First-principles data

wurtz-stannite Li2CdSnS4; r2SCAN+rVV10; formation energy from the elements: -1.01 eV/atom
LaIn15Te8Se16 in Cm; HSEsol; formation energy from the elements: -0.62 eV/atom
Pd3Se8 in R-3, (10-11) surface; RPBE (remark: relaxed again to a volume 8% larger than its try's); H adsorption energy (RPBE): 0.054 eV; RPBE adsorption energy of CO: -0.03 eV; RPBE-calculated ΔE_ads(H) − ΔE_ads(CO): 0.09 eV
GeAs4Te7 in P-3m1, (0001) surface; r²SCAN; γ_surf: 0.05 J/m²
K2PtC2 in #164; HSE06; calculated minimum direct band gap: 1.68 eV
Ag2Te4O11 in #2; an optimally tuned hybrid with spin-orbit coupling; calculated band gap: 4.02 eV
8H-ZnS; G0W0 from r2SCAN (with r2SCAN's spin-orbit coupling added); calculated lowest direct energy gap at the G0W0 level including spin–orbit interaction: 3.73 eV; lowest direct bandgap relative to the fundamental bandgap (one-shot GW with spin-orbit interaction): 0.00 eV
(100)-oriented FeSi-type MnSi surface, slab: large; RPBE; H adsorption energy (RPBE): -0.11 eV; S adsorption energy (RPBE): -1.30 eV; ΔE_H* − ΔE_S* (RPBE): 1.19 eV